Q: What does r²SCAN give for YIr3Si2 in Imma?
A: The (ρλ)_max (worst transport axis) is 40.8 ×10⁻¹⁶ Ω m².

Task: estimate the r²SCAN result for hexagonal ZnAuBa2Ge2 in P-6m2.
Answer: (ρλ)_max (worst transport axis) 354 ×10⁻¹⁶ Ω m²

Q: What does r²SCAN give for Pd5AgP2 in Immm?
A: The (ρλ)_max (worst transport axis) is 18.9 ×10⁻¹⁶ Ω m².

Task: estimate the r²SCAN+rVV10 result for rhombohedral Ba8NSe3S3 in R-3m.
Answer: (ρλ)_max (worst transport axis) 526 ×10⁻¹⁶ Ω m² and spin polarization P of the electric current 30 %